First-principles data

At the scalar-relativistic r²SCAN level, an isolated Se⁰–Sn⁰ atom pair (lowest electronic state found, classical scattering by the repulsive part of the potential, by centre-of-mass energy) (remark: not checked against measurements) shows a momentum-transfer cross section (at 100 eV) of 4.76 Å², a momentum-transfer cross section (at 300 eV) of 3.04 Å², a momentum-transfer cross section (at 1000 eV) of 1.71 Å² and a momentum-transfer cross section (at 3000 eV) of 0.893 Å². At the r²SCAN+rVV10 level, a Ta_i center in orthorhombic GeSe (remark: this charge state isn't settled) shows a distance from the Ta atom to its nearest neighbour, Se (charge +4) of 2.52 Å, a distance from the Ta atom to its nearest neighbour, Se (charge +3) of 2.38 Å, a distance from the Ta atom to its nearest neighbour, Se (charge +2) of 2.42 Å, a distance from the Ta atom to its nearest neighbour, Se (charge +1) of 2.46 Å and a distance from the Ta atom to its nearest neighbour, Se (charge -1) of 2.48 Å. At the HISS level, missing oxygen atom in amorphous In-Ga-Zn oxide with In, Ga and Zn in the atomic ratio 3:1:2 (168-atom sample no. 2, Fermi level at the conduction band minimum, against ½O2) (remark: a learned potential made the glass; not checked against measurements) shows a formation energy at the most stable site (charge +2) of 2.84 eV and a formation energy at the most stable site (charge 0) of 2.52 eV. According to r2SCAN, the midpoint of the slip by 1/3[1-100] on (0001) in Ru (space group P63/mmc) (in a short supercell) (remark: not checked against measurements) has a generalized stacking fault energy of 975 mJ/m².